We ran ωB97M-V without VV10//ωB97X-D3(BJ) on gaseous MoO2FCl (name: chlorofluorodioxomolybdenum) (remark: not checked against measurements) and found that its mean static electronic polarizability volume α′ is 8.37 Å³.
We ran ωB97M-V without VV10//ωB97X-D3(BJ) on gaseous RuFCl2 (name: dichlorofluororuthenium) (remark: not checked against measurements) and found that its mean static electronic polarizability volume α′ is 10.3 Å³.
When gaseous SbMe2(NCO) (name: (isocyanato)dimethylantimony) is calculated with ωB97M-V without VV10//ωB97X-D3(BJ) (remark: not checked against measurements), the mean static electronic polarizability volume α′ is 13.5 Å³.
When gaseous HfCl(OEt) (name: chloro(ethoxo)hafnium) is calculated with ωB97M-V without VV10//ωB97X-D3(BJ) (remark: not checked against measurements; the spin-orbit correction may lower a closed shell slightly too much), the mean static electronic polarizability volume α′ is 16.2 Å³.
When gaseous Bi(SH) (name: (sulfanyl)bismuth) is calculated with ωB97M-V without VV10//ωB97X-D3(BJ) (remark: not checked against measurements), the mean static electronic polarizability volume α′ is 10.7 Å³.
When gaseous RhMe(CO)4 (name: tetracarbonyl(methyl)rhodium) is calculated with ωB97M-V without VV10//ωB97X-D3(BJ) (remark: not checked against measurements), the mean static electronic polarizability volume α′ is 16.3 Å³.
When gaseous Y(EtCp)3 (name: tris(ethylcyclopentadienyl)yttrium) is calculated with ωB97M-V without VV10//ωB97X-D3(BJ) (remark: not checked against measurements), the mean static electronic polarizability volume α′ is 38.9 Å³.
When gaseous WBr6 (name: tungsten hexabromide) is calculated with ωB97M-V without VV10//ωB97X-D3(BJ) (remark: not checked against measurements), the mean static electronic polarizability volume α′ is 29.4 Å³.
When gaseous SnH2(iPr) (name: dihydrido(isopropyl)tin) is calculated with ωB97M-V without VV10//ωB97X-D3(BJ) (remark: not checked against measurements), the mean static electronic polarizability volume α′ is 12.8 Å³.
We ran ωB97M-V without VV10//ωB97X-D3(BJ) on gaseous ReMe3 (name: trimethylrhenium) (remark: not checked against measurements) and found that its mean static electronic polarizability volume α′ is 13.7 Å³.
When gaseous Rh(EtCp)2 (name: bis(ethylcyclopentadienyl)rhodium) is calculated with ωB97M-V without VV10//ωB97X-D3(BJ) (remark: not checked against measurements), the mean static electronic polarizability volume α′ is 27.8 Å³.
When gaseous Rh(acac)3 (name: tris(acetylacetonato)rhodium) is calculated with ωB97M-V without VV10//ωB97X-D3(BJ) (remark: not checked against measurements), the mean static electronic polarizability volume α′ is 37.6 Å³.